Calculations on Sb<sub>12</sub>SiO<sub>20</sub> (I23, #197) with hybrid DFT (HSE06) yield a theoretical direct gap E<sub>g</sub>^dir of 3.73 eV.